Simulation summary

Q: What does TM give for Ge3S2Te (space group P-3m1) (remark: doubtful: it includes the strain energy of another functional's geometry)?
A: The formation energy is -0.2 eV per atom.

Q: What does vdW-DF-C09 give for AgH4MoNS4 (space group I-4)?
A: The formation energy is -0.5 eV per atom.

Q: What does GGA-PBEsol give for tetragonal Ba₃N₆W₂ (space group I4/mmm)?
A: The formation energy is -0.9 eV per atom.

Q: What does r2SCAN+D3(BJ)-ATM give for rhombohedral Cu₃Mg₂Si (space group R-3m)?
A: The formation energy is -0.2 eV per atom.